{"formula": "monoclinic hafnium dioxide", "sg": "P2_1/c", "case": "fluorine at an interstitial site next to nitrogen at the oxygen position (F_i–N_O), charge -1, spin 1/2, on the O site with 3 Hf at a mean 2.08 Å, about C1 symmetry, nucleus: Hf with 7 O at 2.05 to 2.31 Å and 1 F at 2.20 Å, 4.19 Å from the atom with the most spin", "xc": "HSE06", "remark": "this charge is never the stable one; the isotropic part lacks core polarization", "principal component of A(¹⁷⁷Hf) with the smallest absolute value [MHz]": 4.27, "hafnium-177 hyperfine interaction tensor eigenvalue with the middle absolute value [MHz]": 4.43, "largest-magnitude principal value of the ¹⁷⁷Hf hyperfine tensor [MHz]": 6.63}
{"formula": "hafnon (hafnium orthosilicate)", "case": "hafnium vacancy defect (VHf), charge -3, spin 1/2, about Cs symmetry, nucleus: Hf with 8 O at 2.08 to 2.30 Å, 4.23 Å from the atom with the most spin", "xc": "HSE06", "remark": "this charge is never the stable one; the isotropic part lacks core polarization", "principal component of A(¹⁷⁷Hf) with the smallest absolute value [MHz]": -1.09, "hafnium-177 hyperfine interaction tensor eigenvalue with the middle absolute value [MHz]": -1.45, "largest-magnitude principal value of the ¹⁷⁷Hf hyperfine tensor [MHz]": -1.54}
{"formula": "HfZrO4", "sg": "Pc", "case": "C on O's site next to interstitial H, polar orthorhombic phase, Hf and Zr in alternate (001) planes, charge 0, spin 1/2, on the O site with 2 Hf and 1 Zr at a mean 2.11 Å, about C1 symmetry, nucleus: Hf with 6 O at 2.05 to 2.23 Å, 1 C at 2.29 Å and 1 H at 2.48 Å, 2.29 Å from the atom with the most spin", "xc": "HSE06", "remark": "this charge is never the stable one; the isotropic part lacks core polarization", "principal component of A(¹⁷⁷Hf) with the smallest absolute value [MHz]": 91.0, "hafnium-177 hyperfine interaction tensor eigenvalue with the middle absolute value [MHz]": 92.2, "largest-magnitude principal value of the ¹⁷⁷Hf hyperfine tensor [MHz]": 132}